First-principles data

| Formula | Symmetry | System | Theory | Remark | Energy difference ΔE with respect to the Fm-3m ordered configuration [meV atom⁻¹] |
|---|---|---|---|---|---|
| Ir2FeIn | Pm-3m | - | vdW-DF-C09 | doubtful: it includes the strain energy of another functional's geometry | -38.89 |
| Ba2ZrGeO6 | P4/mmm | P4/mmm order with 33% unlike pairs | r2SCAN | - | 54.49 |
| SnCa6SiO2 | P4/mmm | P4/mmm site ordering, fraction of unlike pairs = 67% | r2SCAN | - | -2.434 |
| WMgBa2O6 | P4/mmm | P4/mmm site ordering, fraction of unlike pairs = 67% | PBEsol0 | doubtful: it includes the strain energy of another functional's geometry | 107.1 |
| SnAlFe6C2 | P4/mmm | P4/mmm site ordering, fraction of unlike pairs = 67% | PET-OMat-S (machine-learned potential) | - | -5.155 |
| SnMgF6 | P4/mmm | P4/mmm site ordering, fraction of unlike pairs = 33% | HSE06 | doubtful: it includes the strain energy of another functional's geometry | 277.7 |
| GaRu2V | P4_2/mmc | - | r2SCAN | - | 72.11 |